Calculated properties

Formula  Symmetry  Case  Method  Result  experimental value
ScTi5N6  C2/m  -  DFT-PBEsol  volume 9.6 Å³ per atom  -
C12H10Cl2HgN2O4  P-1  -  r2SCAN+D3(BJ)  formation energy -0.40 eV per atom  -
SnCrO2  No. 194  spins up-up-down-down  DFT (LDA)  largest spin moment on one atom 2.776 μB; energy relative to the parallel start 1.752 meV per Cr atom  -
Co2Ru10Mo3Ta  No. 139  at 7.5 GPa  DFT (r2SCAN)  volume 13.4 Å³ per atom  -
PtUSb  No. 194  -  DFT (LDA)  spin polarisation near the Fermi level 29.07 %; largest spin moment on one atom 1.651 μB  -
cubic TiSrO3  -  +2.4% biaxial strain in the (111) plane  evGW@r2SCAN  computed smallest direct gap 4.309 eV  unstrained TiSrO3 (cubic perovskite, Pm-3m): smallest direct gap = 3.75 eV (Γ-Γ)
Ag2PbGeS3Se  No. 4  -  hybrid DFT (HSE06)  density 5.747 g/cm³; mean distance to the nearest neighbour 2.386 Å; lattice constant a 7.047 Å; lattice constant b 6.880 Å; lattice constant c 8.009 Å; β of the conventional cell 93.30 °  -
Pt2SnHfSe8  No. 12  -  MS1  density of states within about 0.4 eV of the Fermi level 0.186 states/eV per atom  -